PBEsol predicts that Cu2ClI (space group R-3m) has a mean Fermi velocity of 3.275 10⁵ m/s.

r2SCAN+rVV10 predicts that PtTe2 (platinum ditelluride) (space group P-3m1) (at 3 GPa) (remark: doubtful) has a mean Fermi velocity of 5.889 10⁵ m/s.